According to DFT-PBEsol, BGa$_2$P$_3$ (Imm2) (under biaxial strain of -1.5% in the (001) plane) has a mean atomic volume of 16.5 A^3/atom. According to DFT-PBEsol, Ag$_6$SbSn (Pmm2) (under biaxial strain of +1% in the (001) plane) has a mean atomic volume of 18.5 A^3/atom.